First-principles data

* GaCsSeTe (Fmmm): DFT-PBE density ρ 4.724 g/cm³, average nearest-neighbor distance 2.802 Å, a 7.075 Å, b-axis lattice constant 12.32 Å, c 13.21 Å, avg. NN distance at the Ga site (4 neighbors) 2.594 Å
* Mn2Co4SnSb (R-3m): PET-OMat-S (machine-learned potential) stiffness matrix element C44 69.59 GPa
* Al$_3$In$_3$P$_2$As$_4$ (Cm), +1.6% biaxial strain in the (010) plane, other dimensions held: PBEsol+D3 electron effective mass 0.07 m0
* ScInSi2O7 (C2): optB88-vdW harmonic average of the effective mass of holes over crystal directions 2.268 m0
* SnCdLu (F$\bar{4}$3m): SevenNet-0 (machine-learned potential) lowest zone-centre optic mode frequency (negative when imaginary) 93.93 1/cm
* GaCr$_2$AuO$_4$ (C2/m), -1% biaxial strain in the (001) plane: DFT-PBEsol (remark: not the ground state) longest O bond length in the first coordination shell 2.103 Å, relative change in the (001) interplanar spacing 0.937 %
* Ge$_2$BiTaO$_6$ (Amm2): DFT-PBEsol (remark: doubtful) harmonic average of the effective mass of holes over crystal directions 2.099 m0
* MoWO$_5$ (Amm2): vdW-DF-C09 mean atomic volume 13.2 Å³ per atom
* ordered Mg$_{0.5}$Hg$_{0.5}$Se$_{0.75}$Te$_{0.25}$ (Pm): MACE-MPA-0 (machine-learned potential) ΔH$_f$ -0.69 eV per atom
* ordered Ta$_{0.5}$Nb$_{0.5}$C (P3m1), on the lattice of TaNbN2: DFT (LDA) average nearest-neighbor distance 2.027 Å, avg. NN distance at the C site (4 neighbors) 2.037 Å
* Ni4GeSi3 (Pm), -1% uniaxial strain along [010]: DFT-r2SCAN electronic density of states near the Fermi level (within about 0.2 eV) 0.270 states/eV per atom
* Hf$_2$CSi (R$\bar{3}$m), +3.38% shear strain between [11-20] and [0001]: DFT-PBE average nearest-neighbor distance 2.394 Å, minimum distance from C to its nearest neighbors 2.278 Å, longest C bond length in the first coordination shell 2.289 Å